Simulation summary

| compound | space group | system | functional | result |
|---|---|---|---|---|
| NaW₇ | P-4m2, tetragonal | -1.5% biaxial strain in the (110) plane | DFT (PBE) | strain along the (110) plane normal 1.802 % |
| S₂Se₂TeZn₅ | R3m, rhombohedral | - | PET-MAD-S 1.6 (machine-learned potential) | volume per atom 22.6 Å3/atom |
| CdCuGaO₃ | P3m1, trigonal | at 8 GPa | MACE-MPA-0 (machine-learned potential) | volume per atom 10.9 Å3/atom |
| WC-type tantalum monoarsenide | - | - | DFT (PBE) | cell parameter a 3.417 Å; unit-cell parameter c 3.486 Å; mass per unit volume 12.05 g/cm3; average nearest-neighbor distance ⟨dNN⟩ 2.632 Å; shortest Ta–neighbor distance in the first coordination shell 2.632 Å; longest Ta–neighbour distance in the first coordination sphere 2.632 Å |